r²SCAN+rVV10 gives a substrate-free Hf$_{0.5}$Zr$_{0.5}$O$_2$ film with a thickness of 4 cation layers, cut parallel to the (111) plane of the polar Pca21 crystal (polarization along c, alternating Hf and Zr planes, 1 F⁻ adsorbed on the positive surface and as many O replaced by F on the negative surface per 45 Å² cell) (remark: not checked against measurements) a mean bond length of O bound to 4 cations (at the polarization's negative face) of 2.18 Å and a mean Bader charge of O bound to 4 cations (at the polarization's negative face) of -1.33 e.

HSE06-D3//r²SCAN+rVV10 predicts that COS on α-cristobalite SiO$_2$(101) with 4.9 single silanols per nm² (molecularly adsorbed at 0.61 per nm²) (remark: the same calculation in r2SCAN+rVV10 missed its lab check) has an adsorption energy (negative if bound) of -0.35 eV.

r²SCAN+rVV10//rev-vdW-DF2 predicts that the reaction MoCp(CO)2(NO)* → MoCp(CO)(NO)* + CO* on Mo(321) precovered with 1.8 (Cp) per nm² (slab cell with a surface area of 1.67 nm²) (remark: the same calculation in rev-vdW-DF2 missed its lab check on clean surfaces' barriers; an adsorbed state may be short-lived) has an activation barrier from the adsorbed reactant of 0.43 eV.

B2GP-PLYP-D3(BJ)//ωB97X-D3(BJ) predicts that the gas-phase reaction e + CF$_3$Br → CF$_2$Br + F⁺ + 2e (remark: this method's mean absolute error is over its lab check's limit) has a thermochemical threshold energy at 0 K of 22.45 eV.

ωB97X-D3(BJ) gives gaseous SiF3(OEt)⁻ (doublet, anion of: ethoxytrifluorosilane) (remark: the ion is at best metastable) a zero-point energy of 2.130 eV.

HSE06 on r²SCAN geometries predicts that a Zn atom (bonded to 4 O at 1.93 to 2.11 Å) (the higher in coupling of 2 such) in amorphous GaZnO_x (Ga/Zn = 1/5) (quenched, defect-free, sample ID 1) (remark: such values missed their lab check; a learned potential made the glass) has a quadrupole coupling C_Q of ⁶⁷Zn of 29.9 MHz.

rev-vdW-DF2 predicts that the reaction SiCl2I2* → SiCl2I* + I* on Si-terminated tetragonal MoSi2(112) (remark: not checked against measurements; an adsorbate has partly split) has a reaction energy (each species adsorbed separately) of -1.30 eV.

r²SCAN molecular dynamics gives one impact of a neutral 5 eV Cl atom on single layer of MoS$_2$ (projectile launched perpendicular to the surface, aimed to miss one top-layer sulfur atom by 1.44 Å and another by 1.89 Å, 0 K target, depths taken from the highest host atom, negative above it) (remark: one trajectory, not a mean) a distance from the projectile to its nearest atom (at 89.7 fs) of 2.56 Å, a distance from the projectile to its nearest atom (at 108.2 fs) of 2.75 Å, a distance from the projectile to its nearest atom (at 127.2 fs) of 3.14 Å and a distance from the projectile to its nearest atom (at 147.3 fs) of 3.78 Å.

RPBE//r²SCAN+rVV10 predicts that the reaction Y* + 3 F* + 2 Sn(acac)2(g) → Y vacancy + YF(acac)2(g) + 2 SnF(acac)(g) at a top Y atom (originally bonded to 8 F) on YF3(010) (1.66 nm² cell) (remark: r2SCAN+rVV10 missed its lab check on which materials etch) has an overall reaction energy per atom removed of 1.63 eV.

rev-vdW-DF2 predicts that the reaction C2H5* → CH3* + CH2* on W(110) (remark: this method missed its lab check) has an activation barrier from the adsorbed reactant of 1.15 eV.

HSE06 + transition-state theory with r²SCAN prefactors gives an O vacancy in amorphous In-Ga-Zn oxide (In:Ga:Zn = 1:4:1) (mean over samples) (remark: a learned potential made the glass; not checked against measurements) a log10 of the defect's diffusivity in cm²/s (charge +2, at 100 °C) of -21.7, a log10 of the defect's diffusivity in cm²/s (charge +2, at 200 °C) of -17.5, a log10 of the defect's diffusivity in cm²/s (charge +2, at 300 °C) of -14.7 and a log10 of the defect's diffusivity in cm²/s (charge +2, at 400 °C) of -12.8.

HSE06 on r²SCAN geometries gives rhombohedral InGaZnO$_4$ (R3m) with Hf substituting for 25% of the Ga (3.1×10²¹ dopants per cm³) (crystal with separate Ga and Zn layers, neutral dopants in a periodic supercell, undoped r2SCAN lattice parameters, without SOC) (remark: this method missed its lab check) an optical effective mass along c (undoped host with as many electrons in rigid bands) of 1.05 m_e and an optical effective mass perpendicular to c (undoped host with as many electrons in rigid bands) of 0.532 m_e.

RPBE + defect scattering theory gives a substitutional S dopant in Ir (space group Fm$\bar{3}$m) a residual resistivity in the dilute limit of 4.90 μΩ cm per at.%.

r²SCAN with spin–orbit coupling + Boltzmann transport with a constant mean free path gives La$_2$IrIn$_8$ (space group P4/mmm) (cell and coordinates from the r²SCAN meta-GGA) (remark: the same calculation in r2SCAN missed its lab check; so anisotropic that a polycrystal's value can lie far from the mean) an ordinary weak-field Hall coefficient at 295 K (negative if electron-like) (field along a) of -2.83 ×10⁻¹⁰ m³/C, an ordinary weak-field Hall coefficient at 295 K (negative if electron-like) (field along c) of -5.32 ×10⁻¹⁰ m³/C and an ordinary weak-field Hall coefficient at 295 K (negative if electron-like) (averaged over directions) of -3.66 ×10⁻¹⁰ m³/C.

DFT-r2SCAN predicts that cleavage on the (01-12) plane of Bi (space group R-3m) (A7 structure, cut between atomic planes 3.07 Å apart) (remark: not checked against measurements; may depend on the slab's thickness) has a relaxed work of separation (both faces together, in the 1×1 cell) of 0.582 J/m².

PBE0-D3(BJ)/SMD//B3LYP-D4 with no outer waters gives the aqueous conversion of [Co(O2)(H2O)5]⁺ (octahedral, quintet, ligand bound by 1 O) to [Co(O2)(H2O)4]⁺ (trigonal bipyramidal, quintet, ligand bound by 1 O) (balanced by liquid water; ligand, in any protonation state: peroxide) (remark: not checked against measurements; a ligand is largely a radical, so the oxidation state is only formal) a standard Gibbs energy change at 25 °C of 17.1 kJ/mol.

r²SCAN+rVV10//rev-vdW-DF2 gives Ni(dmap)2 adsorbed on Ni-terminated δ-Ni2Si(100) (axes b < a < c) precovered with 5.1 I per nm² (1.57 nm² cell, dmap: 1-dimethylamino-2-propoxide) (remark: the same calculation in rev-vdW-DF2 missed its lab check on clean surfaces; it binds differently on the clean surface) a change in adsorption energy from the clean surface (positive if weaker) of 1.74 eV.

r²SCAN+rVV10 gives the reaction Ca-O + H2O → Ca-OH + H-O of one molecule with one Ca-O bond in amorphous CaMgSi$_2$O$_6$ network (at one 2.27 Å bond picked as typical, with the attacked Ca bonded to 6 O, and the leaving O to 1 Si and 2 Ca at angles of 117° and 135° to the bond, before the molecule comes) (remark: a learned potential made the glass) a Bader charge of the attacked Ca of 1.62 e and a Bader charge of the leaving O of -1.59 e.

PBEsol ΔSCF on r²SCAN+rVV10 geometries predicts that an N atom (in C10H31N5Ta, which has no bond to the surface; bonded to H, 2 C and Ta) of reacted Ta(NMe2)5 (turned into C10H31N5Ta (with H from the slab, with no bond to the surface)) on Ru(0001), with a full layer of H in fcc hollows (coverage 0.99 per nm²) (remark: not checked against measurements; other products may be lower; the hole is probably overscreened in this small cell; a charge-transfer final state, so the main line may lie higher) has a core-level N 1s binding-energy shift (relative to N bonded to 2 C and Ta in gaseous Ta(NMe2)5, the mean over its unlike such atoms, after adding the adsorbate-free surface's work function) of 2.74 eV.

PBEsol ΔSCF on r²SCAN+rVV10 geometries predicts that an F atom (bonded to C; one of 5 alike) of intact adsorbed hexafluoroacetylacetone (enol) on bare monoclinic-phase HfO$_2$ ($\bar{1}$11) substrate (coverage 0.76 × 10¹⁴ cm⁻²) (remark: not checked against measurements; at best metastable, as a reacted form is lower) has a core-level F 1s binding-energy shift (relative to F bonded to C in gaseous Hhfac, 1.35 Å from its heavy neighbour) of -1.02 eV.

DFT-HSE06 gives extra H atom at an interstitial site near the amorphous Al$_2$O$_3$/amorphous In$_3$GaZn$_2$O$_8$ interface (distance to interface 1 = 2.8 Å, in a-In$_3$GaZn$_2$O$_8$, CN(O) = 1 at q = +1, CN(In) = 1 and CN(Zn) = 1 at q = -1) (remark: one site in one model; shallow levels aren't counted; its depth differs with its charge) a stable charge across the gap of amorphous In3GaZn2O8 of 1 e.

LAK on r²SCAN geometries gives a Ga atom (with a share of the trapped electrons; neighbours O at 1.88, 1.90 and 1.96 Å; nearest metal Zn at 2.51 Å; 1.62 Å from the defect) at an O vacancy (charge 0; the missing O was bonded to 2 In, 1 Ga and 1 Zn; nearest metals Ga at 1.6 Å, Zn at 1.7 Å, In at 2.5 Å, In at 3.2 Å and Ga at 3.8 Å) in InGaZnO$_4$ (amorphous, low density, 5.24 g/cm³) (remark: such values missed their lab check; a learned potential made the glass) a quadrupole coupling C_Q of ⁷¹Ga of -21.6 MHz and a field-gradient asymmetry η of 0.57.

PBEsol ΔSCF on r²SCAN+rVV10 geometries gives a Cl atom (bonded to 2 Zn of the surface) of the adsorbed product of the step MoO2Cl2 → MoO2Cl* + Cl* on clean (10$\bar{1}$0) surface of wurtzite ZnO (coverage 0.75 × 10¹⁴ cm⁻²) (remark: not checked against measurements; the product may have lower forms) a core-level Cl 2p3/2 binding-energy shift (relative to Cl bonded to Mo in gaseous MoO2Cl2) of -2.73 eV.

PBEsol ΔSCF on r²SCAN+rVV10 geometries gives a C atom (in C6H15O3Si; bonded to 3 H and C; one of 3 alike) of reacted Si(OEt)4 (split into C6H15O3Si (on Al and Ru) and C2H5O (on Al and Ru)) on bare (110) face of RuAl (coverage 1.00 × 10¹⁴ cm⁻²) (remark: not checked against measurements; other products may be lower) a core-level C 1s binding-energy shift (relative to C bonded to 3 H and C in gaseous Si(OEt)4, after adding the adsorbate-free surface's work function) of -0.78 eV.

DFT-r2SCAN predicts that a substitutional Ag impurity at the W site in W$_2$C (space group P$\bar{3}$1m) (rich limits from the elemental reference phases or the onset of spontaneous vacancy formation, neglecting secondary compound phases) (remark: not checked against measurements) has a solution energy (W-rich, Ag from bulk Ag) of 2.43 eV and a solution energy (C-rich, Ag from bulk Ag) of 2.39 eV.

ωB97M-V without VV10//ωB97X-D3(BJ) gives gaseous MgClBr (name: bromochloromagnesium) (remark: not checked against measurements) a mean static electronic polarizability of 8.63 Å³.

B2GP-PLYP-D3(BJ)//ωB97X-D3(BJ) predicts that the polar dissociation of an isolated W(CO)$_2$(NH$_3$) molecule to W(CO)(NH$_3$)⁻ and CO⁺ by electron impact (remark: not checked against measurements) has a thermochemical threshold energy at 0 K of 16.12 eV.

PBE0-D3(BJ) predicts that the gas-phase reaction CoHCl → Co + HCl (remark: not checked against measurements) has an activation enthalpy at 298 K (one step) of 202.2 kJ/mol and an activation entropy at 298 K and 1 bar (one step) of 11 J/(mol K).

r²SCAN+rVV10 predicts that tetrakis(dimethylamido)hafnium adsorbed on a full inhibitor layer of acetylacetone (enol) (bound by Hacac → C5H7O2* + ½ H2; 3.4 per nm²), less one molecule per cell, on bare (100) face of TiN (in-plane cell area 1.78 nm²) has a shortest distance from the molecule's H to the surface's Ti of 2.71 Å, a height of the precursor's Hf above the undisturbed layer's top heavy atom of 2.1 Å and a net Bader charge of the adsorbed molecule of 0.02 e.

ωB97X-D3(BJ) gives the gas-phase reaction Mo(MeCp)(CO)(NO) + Si(OH)(NH2)3 → MoH(OSi(NH2)3)(MeCp)(CO)(NO) (second reactant: a molecular model of a silanol on nitride; surface modeled: silicon nitride) a reaction entropy at 298 K and 1 bar of -198.2 J/(mol K) and a zero-point contribution to the reaction enthalpy of -2.0 kJ/mol.

PBEsol ΔSCF on r²SCAN geometries gives a Ta atom (bonded to 6 N at 2.12 to 2.41 Å; 2.0 Å into the electrode from the electrode's outer plane) in a stack of amorphous HfO$_2$ capacitor with TaN(001) electrodes (remark: atoms' shifts narrowly missed their lab check; one small model of the interface) a difference of the Ta 4f binding energy from that of gaseous TaF5 (the solid's counted from the Fermi level, and the gas's from the vacuum level) of -11.60 eV, a core-level Ta 4f binding-energy shift (relative to the mean line inside the electrode) of -0.27 eV, an initial-state part of the Ta 4f shift (relative to the mean line inside the electrode) of -0.36 eV and a final-state (screening) part of the Ta 4f shift (relative to the mean line inside the electrode) of 0.09 eV.

DFT-r2SCAN predicts that Mg at the Al Σ3 (112)[1$\bar{1}$0] symmetric tilt GB (fcc) (one segregated atom for every 0.78 nm² of boundary) (remark: only its sign was checked against measurements) has a Rice-Wang change in the work of separation per solute atom (negative if embrittling) (solute at its most stable site on either fracture surface) of -0.17 eV and a change in the work of separation per area (solute at its most stable site on either fracture surface) of -0.03 J/m².